DFT results

Calculations on one Mo atom adsorbed on 6% biaxially tensile-strained free-standing pristine monolayer h-BN (adsorption site, 72-atom periodic sheet) with HSE06+rVV10 on r²SCAN+rVV10 geometries yield a highest filled level relative to the vacuum (on the atom's side) of -4.46 eV and a lowest empty level relative to the vacuum (on the atom's side) of -1.78 eV.
Calculations on the initial uptake of bis(ethylcyclopentadienyl)ruthenium after the inhibitor acetic acid (100 Pa; a layer with a one-molecule gap in each cell wherever it stays, which leaves SiOCH with none) on bare Ru(0001) vs. methylated a-SiO2 as a SiOCH model (2.8 nm⁻² Si-CH3, 1.4 nm⁻² OH) (p_precursor = 10 Pa) with transition-state theory on optB88-vdW//r²SCAN+rVV10 (no better than guessing on published processes) (remark: r2SCAN+rVV10 missed its lab check on sticking probabilities; first steps on ideal surfaces, not a film's selectivity; one patch of a glass that a learned potential made; the limits are for a further step that takes 1 s or no time; the slab may have a lower form; this approach missed its lab check on selectivity; uptake on Ru(0001) is rough; uptake on SiOCH may be too high) yield a lower limit of log10 of the uptake rate on Ru(0001) over that on SiOCH (150 °C) of 5.2 and a upper limit of log10 of the uptake rate on Ru(0001) over that on SiOCH (150 °C) of 8.9.